DFT results

Q: What does vdW-DF3-opt2 give for Sc3Ru2Ni (P4/mmm) (remark: doubtful)?
A: The near-Fermi-level density of states (DOS, window half-width ≈ 0.2 eV) is 0.394 states/eV per atom.

Q: What does HSE06 give for an Y_Yb center in O14 S2 Te2 Yb2 Zn1 (P-1, no. 2) (1 of 4 replaced) (remark: 4f levels left out)?
A: The theoretical gap between the highest occupied and lowest unoccupied levels is 5.889 eV.

Q: What does MACE-MPA-0 (machine-learned potential) give for a neutral Pb interstitial in PtPbAsO6 (P312) (27-atom cell, from the pure elements)?
A: The energy of formation is 0.01 eV.

Task: estimate the HSE06 result for a (11-20)-oriented surface of Al2 Ga1 N2 P1 (P3m1, no. 156) (6.7 Å thick film).
Answer: theoretical smallest direct gap 1.864 eV